low-cristobalite SiO₂(101) (single-silanol coverage: 4.9 nm⁻²), band of the Si-O stretch of OH bonded to Si (mixed with the bend of OH bonded to Si; motion of the slab's own bonds; the lower in wavenumber of 2 such; 3 modes per cell) at the reacting site after the step O-MoOCl3* + H → O-MoOCl2* + HCl (earlier: MoOCl4 binds at O-H and loses Cl as HCl), computational cell 1.6 nm² in area by rev-vdW-DF2 (remark: not checked against measurements; the product may have lower forms) => infrared intensity (per cell, field normal to the surface) 14 km/mol
a-InGaZnO₄ terminated by OH at an areal density of 6.9 nm⁻², band of the bend of OH bonded to Mo (mixed with the torsion of OH bonded to Mo; one mode per cell) at the reacting site after the step O-MoO2Cl* + H2O → O-MoO2(OH)* + HCl (earlier: MoO2Cl2 binds at O-H and loses Cl as HCl), computational cell 1.2 nm² in area by PBEsol (remark: not checked against measurements; one small patch, and a learned potential made the glass; the product may have lower forms) => infrared intensity (per cell, field normal to the surface) 0.9 km/mol